r²SCAN run on InNV2 [P6_3/mmc] finished: resistivity from phonons at 300 K (in the basal plane) = 41.45 μΩ cm, resistivity from phonons at 300 K (along c) = 91.24 μΩ cm, electron-phonon coupling constant λ = 0.708, electrons' mean free path at 300 K = 2.324 nm
r²SCAN run on H2HfS [R3m] finished: lowest optical phonon at the zone centre (negative if imaginary) = 248.4 cm⁻¹
r²SCAN run on AlNaTe2 [I-42d] finished: calculated band gap = 2.87 eV
GGA-PBEsol run on At2CsFr [P4/mmm], -1.6% (001) biaxial strain finished: lowest optical phonon at the zone centre (negative if imaginary) = 30.68 cm⁻¹, mean electronic relative permittivity = 4.037, long-wavelength refractive index (mean over directions) = 2.009, birefringence (extraordinary less ordinary index) = 0.000
HISS run on BC3Sc3 [P4/mmm] finished: calculated band gap = 0.00 eV
PBEsol+DMFT run on AlCuMo6 [Pm-3] finished: largest lasting moment of a d shell in the paramagnet = 0.088 μB, largest instantaneous moment of a d shell = 1.765 μB, mass enhancement of the quasiparticles = 1.110
r²SCAN run on PtIrAl2 [Fm-3m] finished: volume = 14.0 Å³ per atom
optB88-vdW run on CuNbRu [I4mm] finished: volume = 14.9 Å³ per atom